First-principles data

According to r2SCAN-L, Rh substituting for Ni in LaNiO3 (R-3c) (12.5% Rh) has a density of states within about 0.4 eV of the Fermi level of 0.268 states/eV per atom, a spin polarisation near the Fermi level of 34.14 %, a net spin moment of the cell of 6.989 μB and a largest spin moment on one atom of 1.150 μB.
According to rVV10, a sheet of MoO2Cl2 (Pmc21) (1 layer) has a cleavage energy of 0.11 J/m².
At the r²SCAN level, a (001)-oriented slab of La5RuTe4 (film thickness ~10 Å, plane indexed on the ordered lattice, Ti replacing the outermost Ru atoms) shows a calculated band gap of 0.00 eV.
According to HSE06, KInSbH (R3m, no. 160) has a calculated band gap of 1.43 eV.
According to PET-OMAD-S (machine-learned potential), Cs2Cd2Br5Cl (I4/mmm, no. 139) has a transverse speed of sound in a polycrystal of 1.697 km/s and an elastic Debye temperature of 177.4 K.
At the r²SCAN level, the point defect As_O (site 1 of 5) in Ba2TiSnO6 (Pmm2, no. 25) (on 1 of 24 sublattice sites) shows a calculated widest gap near the Fermi level of 0.615 eV and a calculated gap between filled and empty levels of 0.615 eV.
According to rSCAN, ZnGa2SiAs4 (I-42m, no. 121) has a volume of 22.2 Å³ per atom.
According to MGGAC, the (110) surface of Hf2MoIn (P4/mmm) (4.8 Å film) has a density of states within about 0.2 eV of the Fermi level of 1.068 states/eV per atom.
According to r²SCAN, the (10-10) face of TiNi3Zn2 (P-3m1, no. 164) (film 10.6 angstroms in thickness) has a mean distance to the nearest neighbour of 2.404 Å, a distance between the film's outermost nuclei of 9.344 Å and a shortest distance between two atoms of 2.255 Å.
According to r²SCAN, the (110) face of HfTi4C2N3 (I4mm, no. 107) (film 4.3 angstroms in thickness) has a work function of 2.73 eV.
According to MACE-MPA-0 (machine-learned potential), Co6Fe3Al2In (Immm, no. 71) has a shear modulus (Hill average) of 88.63 GPa, a Young's modulus (Hill average) of 232.0 GPa, an energy of mixing from Co2FeAl and Co2FeIn in the Fm-3m structure of 6.663 meV/atom, a Poisson's ratio (Hill average) of 0.309, a longitudinal speed of sound in a polycrystal of 6.404 km/s and a transverse speed of sound in a polycrystal of 3.368 km/s.
According to r²SCAN, Cd substituting for Mg in Mg3Y3Cu2Ga (P-62m) (1 in 9) has a density of states within about 0.4 eV of the Fermi level of 0.660 states/eV per atom.
At the HSEsol level, Ba2CrNbO6 (Fm-3m, no. 225) (remark: not the ground state) shows a calculated widest gap near the Fermi level of 3.290 eV, a calculated gap between filled and empty levels of 3.290 eV and a largest spin moment on one atom of 2.595 μB.
According to HSE06, Ga4BAs4Sb (R3m, no. 160) has a calculated gap between filled and empty levels of 0.000 eV.
At the r²SCAN level, La10ZnAgPb6 (P-31m) shows an elastic Debye temperature of 173.2 K.
At the HSE06 level, the (010) face of YbBr2 (Pnnm, no. 58) (film 13.5 angstroms in thickness) shows a mean distance to the nearest neighbour of 2.837 Å, a distance between the film's outermost nuclei of 12.97 Å and a shortest distance between two atoms of 2.791 Å.
At the r2SCAN+rVV10 level, the point defect Li_Te (6-fold site) in Te4O9 (R-3, no. 148) (on 1 of 8 sublattice sites) shows a calculated widest gap near the Fermi level of 2.352 eV and a calculated gap between filled and empty levels of 0.082 eV.
At the HSE06 level, the point defect Ag_Ti (next to 12 Co and 4 Ti) in Ti3NbCo8 (Cm, no. 8) (on 1 of 9 sublattice sites) shows a density of states within about 0.4 eV of the Fermi level of 0.858 states/eV per atom.
At the r²SCAN level, the point defect Ni_Cr in HfCrAl6 (P4/mmm, no. 123) (on 1 of 4 sublattice sites) shows a lattice constant a of 3.878 Å, a lattice constant c of 8.342 Å, a mean distance from the doped site to its 12 nearest neighbours of 2.762 Å and a change in volume per atom of -1.123 %.
According to r²SCAN, Pd4Ni4Sn3Ge (Cm) has a mean distance from Sn to its 9 nearest neighbours of 2.647 Å and a mean distance from Ge to its 9 nearest neighbours of 2.558 Å.
According to LDA, a neutral Al vacancy in Rh2CoAl4 (P4/mmm) (28-atom cell) has a density of states within about 0.4 eV of the Fermi level of 0.420 states/eV per atom.
At the r²SCAN level, the point defect Au_Pd in PdAl (P213, no. 198) (on 1 of 16 sublattice sites) shows a density of states within about 0.4 eV of the Fermi level of 0.206 states/eV per atom.
According to vdW-DF-cx, Ba3MgLa3Se8 (R-3m, no. 166) has a density of states within about 0.4 eV of the Fermi level of 0.252 states/eV per atom.
According to LDA, the neutral point defect Vac_In in a sheet of InSe2 (periodic cell with 24 atoms) (remark: doubtful) has a work function of 5.47 eV.